Ba4CaTiNb2O12 (P63mc) by r²SCAN -> mass density 5.71 g cm⁻³, decomposition energy ΔE_d (compound minus competing phases) 20 meV per atom, cohesion energy 6.36 eV/atom
Mn2AlB2 MAB phase (Cmmm), (041) surface by GGA-PBEsol -> vacuum work function 4.9 eV